Computed values

We ran harmonic transition-state theory on rev-vdW-DF2 on the reaction Ru(acac)3* → Ru(acac)2* + acac* on Al-terminated RuAl(100) (acac: acetylacetonate) (remark: this method missed its lab check on barriers; the path may rise further; only an estimate, as no saddle converged) and found that its log10 of the forward rate coefficient in s⁻¹ at 200 °C is 7.8, its log10 of the forward rate coefficient in s⁻¹ at 300 °C is 8.8, its log10 of the forward rate coefficient in s⁻¹ at 400 °C is 9.4, its log10 kb (s⁻¹ per site, unit coverages) at 300 °C is -29.0 and its log₁₀ of the surface reaction probability per collision from the gas phase at 300 °C is 0.0. When *CH2CCH2 → *CH2C + *CH2 on the Si-terminated (112) facet of tetragonal-phase WSi2 is calculated with harmonic transition-state theory on optB88-vdW//rev-vdW-DF2 (remark: the same calculation in rev-vdW-DF2 missed its lab check on barriers; the surface itself rearranges), the log10 of the forward rate coefficient in s⁻¹ at 200 °C is 5.3, the log10 of the forward rate coefficient in s⁻¹ at 300 °C is 6.6, the log10 of the forward rate coefficient in s⁻¹ at 400 °C is 7.5, the log10 kb (s⁻¹ per site, unit coverages) at 300 °C is 6.0 and the log₁₀ of the surface reaction probability per collision from the gas phase at 300 °C is 0.0. We ran harmonic transition-state theory on RPBE//rev-vdW-DF2 on RhF(ads) → Rh(ads) + F(ads) on B-covered Rh(111) (23.8 B atoms/nm²) (A = 1.01 nm²) (remark: the surface itself rearranges; a bond is so stretched that an adsorbate may be little more than its pieces; the layer rearranges into a lower form than its reference; the layer has a lower arrangement that the search missed; the saddle has no imaginary mode on a rigid slab; counts from the reactant's rearranged layer) and found that its log10 of the forward rate coefficient in s⁻¹ at 200 °C is 11.8, its log10 of the forward rate coefficient in s⁻¹ at 300 °C is 11.9 and its log10 of the forward rate coefficient in s⁻¹ at 400 °C is 12.0. When the reaction Ru(EtCp)2* + O* → Ru(EtCp)* + cyclo[C(CH2CH3)(O)CHCHCHCH]* on Ru(10-15) is calculated with harmonic transition-state theory on rev-vdW-DF2 (remark: this method missed its lab check on barriers; a much lower path may exist; only an estimate, as no saddle converged), the log10 of the forward rate constant in s⁻¹ at 200 °C, per site at unit coverages is -5.1, the log10 of the forward rate constant in s⁻¹ at 300 °C, per site at unit coverages is -2.1, the log10 of the forward rate constant in s⁻¹ at 400 °C, per site at unit coverages is 0.0 and the log10 kb (s⁻¹ per site, unit coverages) at 300 °C is -7.9. We ran harmonic transition-state theory on optB88-vdW//rev-vdW-DF2 on the reaction IrCl3* + Si* → IrCl2* + SiCl* on Si-terminated IrSi(011) (axes b < a < c) (remark: the same calculation in rev-vdW-DF2 missed its lab check on barriers; a bond is so stretched that an adsorbate may be little more than its pieces; the surface itself rearranges; a lower path, on which other bonds change too, may exist; the path may not begin at the reactant's pose) and found that its log10 of the forward rate constant in s⁻¹ at 200 °C, per site at unit coverages is 10.1, its log10 of the forward rate constant in s⁻¹ at 300 °C, per site at unit coverages is 10.5 and its log10 of the forward rate constant in s⁻¹ at 400 °C, per site at unit coverages is 10.9. We ran harmonic transition-state theory on RPBE//rev-vdW-DF2 on the reaction SiH* → H* + Si* on Si-terminated MnP-type RhSi(011) (axes b < a < c) and found that its log10 of the forward rate coefficient in s⁻¹ at 200 °C is 9.1, its log10 of the forward rate coefficient in s⁻¹ at 300 °C is 9.8, its log10 of the forward rate coefficient in s⁻¹ at 400 °C is 10.3 and its log10 kb (s⁻¹ per site, unit coverages) at 300 °C is 8.0. We ran harmonic transition-state theory on rev-vdW-DF2 on the reaction SiH3SiH2* → SiH3* + SiH2* on Si/Ti-terminated C54-TiSi2(131) (axes a < b < c) (remark: this method missed its lab check on barriers; an adsorbate has partly split) and found that its log10 of the forward rate coefficient in s⁻¹ at 200 °C is 12.1, its log10 of the forward rate coefficient in s⁻¹ at 300 °C is 12.2 and its log10 of the forward rate coefficient in s⁻¹ at 400 °C is 12.3. When the elementary step WO2Cl2* + B* → WO2Cl* + BCl* on W(110) is calculated with harmonic transition-state theory on rev-vdW-DF2 (remark: this method missed its lab check on barriers; a pose with a barely broken bond is lower), the log10 of the forward rate constant in s⁻¹ at 200 °C, per site at unit coverages is 7.5, the log10 of the forward rate constant in s⁻¹ at 300 °C, per site at unit coverages is 8.4 and the log10 of the forward rate constant in s⁻¹ at 400 °C, per site at unit coverages is 9.1.